Formula & Space group & System & Theory & Remark & Result \\
\hline
Ti2AlN & P63/mmc & Mn migration by the vacancy mechanism, on Al's site, paired with a vacancy of Al & optB86b-vdW on r²SCAN geometries & the same calculation in r2SCAN missed its lab check; diffusion in real samples may be far faster & activation energy of diffusion with equilibrium vacancies, referenced to bulk Al 3.92 eV \\
trisilylamine adsorbed on β-Si3N4(0001) with 6.0 OH and 6.0 NH per nm² & - & coverage 0.67 per nm², intact & r²SCAN+rVV10 & the surface is metastable, as it has a lower form & sum of the net atomic Bader charges over the adsorbate 0.03 e; VL shift upon adsorption -0.08 eV \\
gas-phase ligand exchange MoOF$_{4}$ + CH$_{3}$CH(CH$_{3}$)OH → MoO(CH$_{3}$CH(CH$_{3}$)O)F$_{3}$ + HF & - & - & PW6B95-D3(BJ)//ωB97X-D3(BJ) & the same calculation in ωB97M-V missed its lab check on activation energies & ΔH‡(298 K) relative to separated reactants on the singlet surface 1.4 kJ mol⁻¹ \\
(111) face of bare iridium & - & ordered monolayer of the amine C10H6F17N (R-NH2 → RNH2*, R = 1H,1H,2H,2H-perfluorodecyl), areal density 2.24 nm⁻², 1-molecule supercell & r²SCAN+rVV10 on rev-vdW-DF2 geometries & this kind of calculation missed its lab check; such changes were mostly too negative & work function change upon coating -1.38 eV \\
Si$_{3}$Ge:Tl (P-4m2, 12.5% of Ge sites, [Tl] = 1.5×10²¹ cm⁻³) & - & ordered-alloy model without spin-orbit coupling, periodic arrangement of neutral dopant atoms, undoped bulk r2SCAN cell dimensions & TASK on r²SCAN geometries & not checked against measurements & rms hole–defect scattering matrix element of the dopant multiplied by supercell volume Ω, for q = 0.81 Å⁻¹ at 0.34 eV from the valence band maximum 180 eV Å³ \\
bond scission in HfBr$_{2}$* yielding HfBr* + Br* on Si-terminated HfSi(210) (axes chosen so that b < c < a) & - & - & harmonic transition-state theory on r²SCAN+rVV10//rev-vdW-DF2 & the same calculation in rev-vdW-DF2 missed its lab check on barriers & 200 °C forward rate constant, log10(k/s⁻¹) -0.6; 300 °C forward rate constant, log10(k/s⁻¹) 1.7; 400 °C forward rate constant, log10(k/s⁻¹) 3.4; log10 k$_{b}$ (s⁻¹ per site, unit coverages) at 300 °C 11.9 \\
diamond cubic Si & - & Te$_\text{Si}$-Te$_\text{Si}$ pair, net spin moment: 0 μB for charge +2, 1 μB for charge +1 & r²SCAN & it has rearranged away from the named sites; depends on the cell's size; such values missed their lab check & PL band width W(0 K) for electron capture by the +2 state 0.04 eV; full width at half maximum of the emission band at 0 K for hole capture at charge +1 0.05 eV \\
WO$_{3}$ & P2$_{1}$/c, monoclinic & Pd$_\text{i}$ center, optimal growth conditions for doping, Pd at 0 eV on a chemical-potential scale where the pure element is 0 & r²SCAN with HSE06 band edges & not converged with the cell's size; a lower state may be missing; not checked against measurements & charge-state 0 formation energy (E$_{F}$ at the VB maximum) 2.57 eV \\
non-crystalline Ga-Zn oxide of metal composition Ga:Zn = 1:1 & - & Zn atom (bonded to 4 O; 3.11 Å from the defect) at an O vacancy with one H 3.9 Å away (charge -1; as H on metal; the missing O was bonded to 3 Ga; the metals nearest to the vacant site are Ga at 1.3 Å, Ga at 1.5 Å, Zn at 1.8 Å, Zn at 3.2 Å and Zn at 3.3 Å) & HSE06 on r²SCAN geometries & such values missed their lab check; a learned potential made the glass; metals trap two of the electrons & nuclear quadrupole coupling constant C_Q of ⁶⁷Zn 20.8 MHz \\
Si–H bond cleavage in the silicon cluster model Si(SiH$_{3}$)$_{3}$-H by OH⁻ in aqueous solution & - & extra explicit waters: 2, etchant: 1 M, mechanism: associative, path: alternative to the lowest found & LC-ωPBE-D3(BJ)/SMD//B3LYP-D4 & this method missed its lab check & ΔG‡ at 25 °C (maximum rise in G from the reactants or any prior minimum) 75.3 kJ mol⁻¹ \\
HCO adsorbed on Rh(111) precovered with 1.3 hfac per nm² & - & 1.57 nm² cell, hfac: hexafluoroacetylacetonate & r²SCAN+rVV10//rev-vdW-DF2 & the same calculation in rev-vdW-DF2 missed its lab check on clean surfaces; the slab's lower magnetic state isn't used & formation energy referenced to gas-phase CH$_{4}$, H$_{2}$O and H$_{2}$ 1.25 eV \\
zinc-blende InP & F-43m & O on P's site next to P on In's site, charge +3, C3v symmetry, atom: the defect's O, with 1 P as neighbours & r²SCAN & - & single-atom spring constant k$_{max}$ along the stiffest direction with all other atoms clamped 45.3 eV/Å²; on-site IFC (intermediate axis, other atoms fixed) 2.95 eV/Å²; on-site force constant along the softest direction (all other atoms fixed) 2.95 eV/Å² \\
zircon-type ZrSiO$_{4}$ & - & H$_\text{i}$-V$_\text{O}$ pair, charge 0, spin 1/2, about Cs symmetry, nucleus: Zr with 7 O at 2.14 to 2.29 Å, with the most spin & r²SCAN on HSE06 geometries & hardly checked against measurements for such a metal; this charge is never the stable one; much of the isotropic part may be the PAW potential's error; the isotropic part is numerically unsure by about 3 MHz; the orbital term is left out, and may be large; the isotropic part lacks core polarization; in a test radical the isotropic part was over 25% off the all-electron value & ⁹¹Zr isotropic hyperfine coupling constant 46.2 MHz \\
unpassivated Ge(111)-2×2 surface with germanium adatoms & - & reaction Sb(CH3)3(g) → Sb(CH3)2* + CH3* (dissociative adsorption; Sb(CH3)2 goes to the Ge adatom and CH3 to the Ge rest atom) at an adatom and the nearest rest atom (bare Ge and bare Ge), 1.66 nm² surface cell & r²SCAN+rVV10 & - & ΔZPE_ads before reaction 0.03 eV; zero-point vibrational energy (ZPVE) correction to the reaction energy of the product relative to the separated reactants 0.03 eV \\
α-AlF$_{3}$(01$\bar{1}$2) with one extra AlF$_{3}$ formula unit & - & reaction Al* + 3 F* + 2 N2H4(g) → AlF3(N2H4)2(g) at the added Al atom (originally bonded to 5 F), 1.92 nm² surface cell & HSE06-D3(BJ)//r²SCAN+rVV10 & not checked against measurements & net reaction energy per atom removed 0.38 eV \\
CaO:Sr (rock salt, 8 Sr_Ca in 16 f.u.) & - & single quasirandom supercell with P1 symmetry at zero stress, pseudocubic axes a, b, c from shortest to longest & LDA & not checked against measurements; includes local shifts around the defects & average polar shift of Ca in the a direction 0.001 angstrom; b component of the average Ca polar displacement 0.000 angstrom; average Ca polar off-centering along c 0.000 angstrom; formal-charge ionic polarization 0.1 μC/cm2 \\